crystal & space group & system & theory & remark & result \\
\hline
BaSr$_{3}$Pd & Pm$\bar{3}$m & - & LDA & doubtful: the cell isn't fully relaxed & near-Fermi-level density of states (DOS, window half-width ≈ 0.2 eV) 0.795 states/eV per atom \\
Au$_{2}$Sn & I4/mcm & - & LDA & doubtful & near-Fermi-level density of states (DOS, window half-width ≈ 0.2 eV) 0.334 states/eV per atom \\
Ca$_{3}$Al$_{4}$Zn$_{2}$ & P$\bar{6}$2m & - & PBEsol & doubtful & near-Fermi-level density of states (DOS, window half-width ≈ 0.2 eV) 0.474 states/eV per atom \\
MnPt$_{2}$ & Immm & - & r²SCAN+SOC & not the ground state & near-Fermi-level density of states (DOS, window half-width ≈ 0.2 eV) 0.958 states/eV per atom; largest atomic spin magnetic moment 3.977 μB; max. abs. orbital moment on a single atom 0.038 μB \\
Mo$_{2}$SnS$_{6}$ & P$\bar{3}$m1 & - & LDA & - & near-Fermi-level density of states (DOS, window half-width ≈ 0.2 eV) 0.278 states/eV per atom \\
VSn2S3Se3 & R3 & - & r²SCAN+D3(BJ) & - & near-Fermi-level density of states (DOS, window half-width ≈ 0.2 eV) 0.280 states/eV per atom \\
FePtF6 & R-3 & - & PBEsol & - & near-Fermi-level density of states (DOS, window half-width ≈ 0.2 eV) 0.292 states/eV per atom; spin polarization near E$_{F}$ -99.98 %; G$_{VRH}$ 23.09 GPa; Young's modulus (Voigt–Reuss–Hill average) 54.83 GPa; c$_{11}$ 52.39 GPa; c$_{12}$ -1.67 GPa \\
ZrSeTe & C2/m & +0.8% strain applied along the [100] axis & r²SCAN+SOC & - & near-Fermi-level density of states (DOS, window half-width ≈ 0.2 eV) 0.111 states/eV per atom \\